First-principles data

We ran DFT-PBEsol on a Ge-on-Al substitution (Ge_{Al}) in Sr2FeAlO6 (strontium iron aluminum oxide) (P4/mmm, #123) (1-in-4 replacement) and found that its substitution energy E_sub is 2.0 eV.